First-principles data

When beryllium replacing cobalt in Co₂ZrSi₂ (I4/mmm) (substituted fraction x = 1/10) is calculated with r2SCAN meta-GGA, the a-axis lattice constant is 3.719 Å, the cell length c is 9.592 Å, the avg. dopant–NN distance (4 neighbors) is 2.246 Å and the volumetric strain based on volume per atom is -0.101 %.

When the (100) surface of HfNb₂Si₂ (P4/mbm) (d_slab = 6.8 Å) is calculated with vdW-DF-C09, the E_vac − E_F is 3.8 eV.

We ran mBEEF on the (112̄0) surface of CaCuAs (P6̄m2) (d_slab = 6.1 Å) and found that its E_vac − E_F is 3.9 eV.

We ran DFT (PBEsol) on the (112̄0) surface of HfCuZn (P6̄m2) (d_slab = 8.6 Å) and found that its electronic DOS in a window of about ±0.2 eV centered on the Fermi energy is 0.918 states/eV per atom.